the study of a defect in HSE06 (with r2SCAN's lattice and size correction) run on orthorhombic InAlN2 (Pna21), hydrogen in an interstitial position (H_i) finished: H⁺ interstitial formation energy at the valence band edge with respect to gas-phase H2 (HSE06 hybrid functional) = -0.58 eV
r2SCAN+U run on rhombohedral TiNb3O6(10-11) surface (R-3) finished: ionization potential = 4.6 eV
r2SCAN run on Ti6Ir7Al16 (Fm-3m) finished: calculated energy band gap = 0.0 eV
r2SCAN run on Ca2Ni3Ge2 (Pmma) finished: crystal density = 5.35 g/cm3, E_hull (compound itself excluded from the hull) = -5 meV per atom, cohesion energy = 4.21 eV atom⁻¹, total DOS at the Fermi energy = 0.56 per eV per atom
r2SCAN run on hexagonal MgZr3C2 (P63/mmc) finished: volume = 17 Å³ per atom
r2SCAN run on cubic VNi7Si16 (Fm-3m) finished: formation energy = -0.3 eV atom⁻¹
r2SCAN+U run on SrNi4O8 (R-3m), (0001) surface finished: ΔE_ads(NH3) at a metal/metalloid cation site = -1.12 eV
DD-r2SCANH with spin-orbit coupling run on monoclinic Ag2SiS3 (P21/c) finished: calculated energy band gap = 3.0 eV
r2SCAN run on hexagonal Ni2ZrGe (P63/mmc) finished: spin polarization of the current (negative for minority spin) = 16 %, minimum directional plasma frequency = 2.08 eV, largest principal plasma frequency = 4.14 eV, resistivity scaling figure of merit ρ_0 × λ = 15.7 10⁻¹⁶ Ω m², best-axis resistivity scaling figure of merit ρ_0 × λ = 12.9 10⁻¹⁶ Ω m², ρλ along the worst axis = 28.4 10⁻¹⁶ Ω m²
r2SCAN run on orthorhombic Sc2SiSe (Cmcm), neutral scandium vacancy (V_Sc), in the scandium-rich limit finished: defect formation enthalpy ΔH_f = 1.8 eV
PET-OMAD, anharmonic (SCPH), static frequency at 300 K, on a structure that the potential relaxed and DFT didn't run on gamma-Mg2SiO4, temperature: 300 finished: static frequency of the lowest Γ-point optical phonon at room temperature from SCPH with a machine-learned potential = 194 cm⁻¹
r2SCAN run on trigonal In2HfF6(0001) surface (P-3m1) finished: ionization potential = 4.4 eV
r2SCAN+rVV10 run on rhombohedral Sr3Al2O6 (R-3m) finished: m*_DOS,e = 0.42 m0, hole density-of-states effective mass = 4.18 m0, smallest splitting between the lowest and next conduction bands near the conduction band minimum = 1.42 eV, lightest principal electron mass = 0.42 m0, maximum directional electron effective mass = 0.46 m0, magnitude of the exchange splitting of the conduction band edge = 0.00 eV
r2SCAN+rVV10 run on orthorhombic Rb3InSb2 (Ibam) finished: formation energy = -0.6 eV atom⁻¹
r2SCAN run on orthorhombic Ho2Ir2Zn (Immm) (remark: 4f levels left out) finished: calculated energy band gap = 0.0 eV
PBEsol run on orthorhombic YMgCo2Ni2 (Imm2) finished: formation energy = -0.2 eV atom⁻¹